DFT results

Crystal; Space group; System; Functional; Remark; Result
clean NiSi(010) slab (Miller indices referred to the Pnma cell with b shortest); -; Zn atom (bonded to 2 C, and to 2 Si and Ni of the surface) of intact adsorbed ZnMe2, coverage 0.89 × 10¹⁴ cm⁻²; PBEsol ΔSCF on r2SCAN+rVV10 geometries; "its lab check passed, but had no case like this; the thin slab distorts; the surface is metastable, as it has a lower form; its calibration, in a metal, may not carry over; at best metastable, as a reacted form is lower"; Zn 2p3/2 XPS peak position on a Fermi-referenced binding-energy scale calibrated with one measured line 1021.17 eV
amorphous In-Zn oxide (In:Zn = 2:1); -; "In atom (bonded to 6 O; 2.95 Å from the defect) at interstitial H (charge -1; as a hydroxyl; nearest metals In at 2.5 Å, Zn at 2.6 Å, In at 2.7 Å, In at 2.9 Å and In at 2.9 Å)"; HSE06 on r2SCAN geometries; "such values missed their lab check, which had only other elements; a learned potential made the glass; it may ionize in a larger cell; metals trap two of the electrons, and in HSE06 such forms are almost never as stable as charge +1; includes a lasting rearrangement of the glass; the sign means little, as η is near 1"; ¹¹⁵In quadrupolar coupling constant C_Q 162 MHz
surface-methylated a-SiO2 mimicking SiOCH (per nm²: 2.8 Si-CH3, 1.4 OH) with O-MoO2Br* grafted by reaction of MoO2Br2 at O-H* (byproduct HBr); -; reaction MoO2Br* + H2 → MoHO2* + HBr, lateral cell area 1.45 nm², under 10 Pa of gas; transition-state theory on HSE06-D3(BJ)//r2SCAN+rVV10; "not checked against measurements; one patch of a glass that a learned potential made; the slab may have a lower form"; "activation energy of the reaction from the adsorbed state, from the local Arrhenius slope at 250 °C 1.43 eV; log10(k/s⁻¹) from the adsorbed state at 250 °C -4.0; log10 of the back-reaction rate constant in s⁻¹ at 250 °C 8.7; activation energy from the local Arrhenius slope for gaseous product desorption at 250 °C 0.33 eV; log10 of the desorption rate constant of the gaseous product in s⁻¹ at 250 °C 11.3; log10 of the fraction of impinging molecules that react at 250 °C -16.4"
gaseous Ti(NMe2)(OH)2; -; name: (dimethylamido)dihydroxotitanium; binary-encounter-Bethe (BEB) theory on Hartree-Fock orbitals with an ωB97M-V threshold; "not checked against measurements; Hartree-Fock's electronic state may differ from DFT's"; "total ionization cross section at an incident electron energy of 8 eV 0.159 Å²; total ionization cross section at an incident electron energy of 10 eV 0.484 Å²; total ionization cross section at an incident electron energy of 12 eV 0.898 Å²; total ionization cross section at an incident electron energy of 15 eV 2.07 Å²; total ionization cross section at an incident electron energy of 20 eV 5.02 Å²; total ionization cross section at an incident electron energy of 30 eV 9.60 Å²"
SiH2Cl on the Co/Si-terminated (100) surface of CoSi at an initial Cl coverage of 8.5 atoms nm⁻²; -; slab area 1.17 × 10⁻¹⁴ cm² per cell; rev-vdW-DF2; "this method missed its lab check on clean surfaces; the surface itself rearranges; the layer rearranges into a higher form than its reference, and a lower one may exist"; "ΔE_form with SiH4, HCl and H2 gases as the energy reference -0.57 eV; weakening of adsorption relative to the clean surface (positive if weaker) 1.71 eV"
I2 adsorbed on bare Cu(111); -; coverage 1.14 per nm², reacted: split into 2 × I (on Cu), 1 I-I bond opened; vdW-DF2; -; d_min(I_ads-Cu_surf) 2.82 angstrom
bixbyite La2O3; -; substitutional germanium impurity at the lanthanum site (GeLa), lattice site of multiplicity 8 and Wyckoff letter a, bonded to 6 O, bond lengths averaging 2.45 Å; HSE06; -; "minimum Ge–O interatomic distance in charge state +1 1.78 angstrom; Ge displacement from the ideal lattice site, charge state +1 0.68 angstrom; minimum Ge–O interatomic distance in charge state -1 1.96 angstrom; Ge displacement from the ideal lattice site, charge state -1 0.57 angstrom"
4H-SiC (space group P6₃mc) in which Ge replaces 6.25% of the C atoms (3.0×10²¹ cm⁻³); -; r2SCAN cell dimensions of the dopant-free crystal, periodic neutral dopants, h site 4-fold coordinated by Si, local point group 3m, spin-orbit effects excluded; HSE06 on r2SCAN geometries; "not checked against measurements; another form is close in energy, and other methods may prefer it"; "ratio of doped to pristine conduction band velocity where E_F would lie with one electron per dopant, corrected for the array's zone folding 0.97; spectral weight of the unfolded conduction band at the level corresponding to one electron per dopant 81 %; Ge character of the conduction band at the Fermi level corresponding to one electron per dopant 5.3 %; site-projected conduction-band weight (replaced atom, before doping, at the level reached with one electron per dopant) 1.6 %"
reaction Ti(NH)Cl3* + H* → Ti(NH)Cl2* + HCl* on the N/Ti-terminated TiN(100) surface; -; -; rev-vdW-DF2; "this method missed its lab check; only an estimate, as no saddle converged; a reactant or product has no intact minimum"; E_TS − E_IS, with the reactants adsorbed separately as the initial state 2.71 eV
amorphous In-Ga-Zn oxide (In:Ga:Zn = 2:1:2); -; "O atom (bonded to 2 In and 1 Ga; 2.68 Å from the defect) at an O vacancy holding one H (charge -1; as H on metal; the missing O was bonded to 3 In and 1 Ga; nearest metals Ga at 1.6 Å, In at 2.2 Å, In at 2.4 Å, In at 2.5 Å and Ga at 3.4 Å)"; r2SCAN; "not checked against measurements; a learned potential made the glass; the structure isn't a minimum in HSE06; it may ionize in a larger cell; metals trap two of the electrons, and in HSE06 such forms are almost never as stable as charge +1; without the cell's charged background, about 0.2 eV higher per unit of positive charge; with the core hole its sign may differ"; "O 1s binding energy shift in the initial-state approximation, relative to the O mean in the pristine film -0.52 eV; O 1s binding energy shift without final-state effects, relative to the same atom in the absence of the defect -0.01 eV"
hexagonal 4H polymorph of CaZrO3; -; P31c, cell relaxed at zero pressure; HSE06 on r2SCAN+rVV10 geometries; "not checked against measurements; the 4H hexagonal cell's phonons weren't tested"; computed E_gap 5.61 eV
a-InGaZnO4; -; "Zn atom (with a share of the trapped electrons; neighbours O at 1.96, 2.01 and 2.12 Å; nearest metal Ga at 2.35 Å; 2.63 Å from the defect) at interstitial H (charge -1; as a hydroxyl; nearest metals Zn at 2.3 Å, Zn at 2.5 Å, Ga at 2.6 Å, Zn at 2.6 Å and Ga at 2.7 Å)"; HSE06 ΔSCF on r2SCAN geometries; "not checked against measurements; a learned potential made the glass; metals trap two of the electrons, and in HSE06 such forms are almost never as stable as charge +1; without the cell's charged background, about 0.2 eV higher per unit of positive charge"; ΔE_B(Zn 2p) with respect to the pristine-film Zn average -0.20 eV
splitting of a free ZrF4(AsH3) molecule into neutral ZrF3(AsH3) and F fragments; -; -; ωB97M-V//ωB97X-D3(BJ); not checked against measurements; bond cleavage energy at 0 K 6.74 eV
gas-phase reaction Y(acac)3 + H2O → Y(OH)(acac)2 + Hacac; -; acac: acetylacetonato; r2SCAN-D4//PBE0-D3(BJ); not checked against measurements; enthalpy change of the reaction at 298 K 86.7 kJ mol⁻¹
trigonal Ta2N; P-31m, #162; oxygen interstitial (O_i), 1 bar O2 atmosphere, in the absence of compound formation; RPBE on rescaled r2SCAN geometries; "not checked against measurements; beyond the dilute limit, so only a formal value"; "log₁₀ solubility of O (O/host atomic ratio) at 100 °C 8.9; log₁₀ solubility of O (O/host atomic ratio) at 400 °C 2.7; log₁₀ solubility of O (O/host atomic ratio) at 800 °C -0.1"
I41/amd TiO2 (anatase) as a freestanding (100) slab 8 cation layers thick; -; zero adsorbate coverage; one-shot HSE06 on r2SCAN+rVV10 orbitals and geometries; "not checked against measurements; one-shot gaps come out too wide in this compound; the k-mesh can miss a band edge"; depth of the bulk conduction band minimum below the mean vacuum level of the two faces 4.04 eV
gas-phase reaction AlH3 + H2S → AlH2(SH) + H2; -; -; transition-state theory on ωB97M(2)//PBE0-D3(BJ); "not checked against measurements; the barrier from the reactants' complex may be much higher"; "lg(k′/s⁻¹) at 200 °C and 100 Pa coreactant partial pressure, pseudo-first-order 2.4; lg(k′/s⁻¹) at 300 °C and 100 Pa coreactant partial pressure, pseudo-first-order 2.6; lg(k′/s⁻¹) at 400 °C and 100 Pa coreactant partial pressure, pseudo-first-order 2.8"
180° DW on (21-30) in wurtzite-type ZnO; -; IDB* inversion domain boundary, kinks every 2½ unit cells, wall step by motion of these kinks, biaxial strain of +5% normal to the c axis; r2SCAN+rVV10; "not checked against measurements; small changes of the gap are unreliable"; "computed E_gap (of a single domain, on the supercell's k-mesh) 1.25 eV; computed E_gap (with the walls, on the supercell's k-mesh) 1.25 eV; VBM position relative to the single-domain VBM 0.01 eV; conduction band minimum relative to that of a single domain 0.00 eV"
Si-N cleavage by F⁻(aq) + NH4⁺(aq) in SiF3-NHSiH3 (SiN cluster model); -; 3 additional explicit water molecules, 1 M preassociated etchant, associative pathway; PBE0-D3(BJ)/SMD//B3LYP-D4; "this method missed its lab check; ωB97M-V's Si-N barriers are far below those from measured etch rates"; "Gibbs free energy barrier at 25 °C (largest rise from the reactants or any preceding minimum) 42.2 kJ mol⁻¹; base-10 logarithm of the per-bond Eyring rate in s⁻¹ at 25 °C and a pre-associated etchant concentration of 1 mol L⁻¹ 5.4"
cubic Li3Pb; Fm-3m, #225; at the r2SCAN equilibrium geometry; r2SCAN + Boltzmann transport with a constant mean free path; this method missed its lab check; ordinary R_H at 295 K (low-field limit, negative if electron-like) 2.46 ×10⁻¹⁰ m³/C
cubic TiC; Fm-3m, #225; zinc diffusing by the vacancy mechanism, substitutional on the C site, paired with a C vacancy, chemical potentials limited by the elemental phases or spontaneous vacancy formation, competing compounds neglected; RPBE on r2SCAN geometries; "the same calculation in r2SCAN missed its lab check; diffusion in real samples may be far faster"; "diffusion activation energy at the equilibrium vacancy concentration under Ti-rich conditions 2.51 eV; diffusion activation energy at the equilibrium vacancy concentration under C-rich conditions 3.01 eV"
Mg-doped antipolar orthorhombic Pbca Hf0.5Zr0.5O2 with 3.12% Mg on the cation sites and 1.56% charge-compensating O vacancies on the O sites; -; in-plane lattice fixed to the polar phase's (111) plane at -3% biaxial strain, most stable orientation of this phase, one Zr16Hf15MgO63 special quasirandom structure; PBEsol; not checked against measurements; energy above the polar Pca2_1 film -20.1 meV per formula unit
monoclinic ordered Ga0.125Al0.875N; Cm, #8; substitutional phosphorus impurity at the nitrogen site (PN), ordered alloy, lattice site 2a, coordination shell Al ×3, Ga ×1 at avg. 1.91 Å; HSE06; "an unsure finite-size correction; the host's gap may be too narrow"; "transition level (+6/+1) above E_v 0.32 eV; transition level (+6/+1) below E_c 4.91 eV"
Sn4/Mo(110); -; most stable structure located, not reacted with the substrate; PBEsol; "the same calculation in r2SCAN+rVV10 missed its lab check; the program warned about an electronic state"; E_b = (E_slab + n E_atom − E_cluster/slab)/n 4.86 eV
bare W(100) slab; -; one impact of a neutral 8 eV He atom, incident along the normal, on a line that passes 1.27 Å from W at the top and 1.01 Å from W 1.5 Å below the top, slab at 0 K, at the moment of the greatest force on the projectile; RPBE on r2SCAN geometries; "not checked against measurements; one trajectory, not a mean"; potential energy V (zero for the slab at rest with the projectile far away) 4.73 eV
Cu2O; Pn-3m; Er on Cu's site; HSE06; -; "minimum Er–O interatomic distance in charge state +2 2.13 angstrom; Er displacement from the ideal lattice site, charge state +2 1.12 angstrom; minimum Er–O interatomic distance in charge state +1 2.14 angstrom; Er displacement from the ideal lattice site, charge state +1 1.09 angstrom; minimum Er–O interatomic distance in charge state 0 2.14 angstrom; Er displacement from the ideal lattice site, charge state 0 1.08 angstrom"
2H-MoSe2 (P63/mmc) with As on 6.25% of the Se sites (2.0×10²¹ cm⁻³); -; bulk layered crystal, periodic array of neutral dopants, at the undoped r2SCAN+rVV10 lattice, no spin-orbit coupling; TASK on r2SCAN+rVV10 geometries; the same calculation in HSE06 missed its lab check; computed ΔE_g (undoped host, same hole density, jellium background) 0.012 eV
4H-SiC; P63mc; Rh on Si's site, in its lowest form at each charge; DD-r2SCAN; not checked against measurements; "donor level (+1/0) above E_v 1.70 eV; d(E_T − E_V)/dp, +1/0 level 6 meV/GPa; pressure coefficient of the depth of the (+1/0) charge transition level below the conduction band edge -3 meV/GPa"
gas-phase reaction SiCl3(CH2CH2CH3) + Si(NH2)(OSiH3)3 → SiCl2(NH2)(CH2CH2CH3) + SiCl(OSiH3)3; -; "second reactant: a molecular model of an amino group on oxide; surface modeled: silicon oxynitride"; PBE0-D3(BJ)//ωB97X-D3(BJ); not checked against measurements; ΔH of reaction at 298 K -2.1 kJ mol⁻¹
slab model of the orthorhombic Pca21 Hf0.5Zr0.5O2 (001) surface (free-standing, 6 cation layers); -; polar axis c, Hf and Zr in alternate planes, with 2 × (O replaced by NH) on each face per 26 Å² cell, faces named by its polarization as cut; HSE06 on r2SCAN+rVV10 geometries; "not checked against measurements; the film left that phase as it relaxed, and what it became depends on the search; sensitive to the arrangement of H; the k-mesh can miss a band edge"; "ionization potential (IP) on the positive-polarization side 5.99 eV; IE of the P⁻ face 5.99 eV; electron affinity of the positive polar surface 1.51 eV; electron affinity χ of the negatively poled surface 1.52 eV; computed E_gap (counting any surface states) 4.47 eV"
amorphous In-Ga-Zn oxide (In:Ga:Zn = 4:1:1); -; "O atom (bonded to 3 In; 3.10 Å from the defect) at an O vacancy (charge 0; the missing O was bonded to 3 In; nearest metals In at 1.5 Å, In at 1.9 Å, In at 2.9 Å, In at 3.5 Å and In at 3.7 Å)"; r2SCAN; "such values missed their lab check; a learned potential made the glass; the structure isn't a minimum in HSE06"; "¹⁷O quadrupole coupling constant (C_Q) 4.80 MHz; electric-field-gradient (EFG) asymmetry η 0.88"
amorphous HfO2 with 6.7 OH per nm²; -; "reaction Hf(NMe2)4 → HfC8H24N4(H)* (in which the surface's O-H bond parts, with what it took from the surface in brackets; Hf(NMe2)4 = tetrakis(dimethylamido)hafnium) at a full inhibitor layer of chlorotrimethylsilane (bound by SiMe3Cl + H* → SiC3H9* + HCl; 2.5 per nm²), 1.19 nm² cell, gas at 10 Pa"; transition-state theory on optB88-vdW//r2SCAN+rVV10; "not checked against measurements; a product has no bond to the surface, and might desorb; one patch of a glass that a learned potential made; the product can fall back, so it assumes a further step that takes 1 s; with estimated vibrations"; "log10(r_net / s⁻¹) per site at 150 °C, competing reactions neglected -10.8; log10(r_net / s⁻¹) per site at 250 °C, competing reactions neglected -12.7; log10(r_net / s⁻¹) per site at 350 °C, competing reactions neglected -14.0"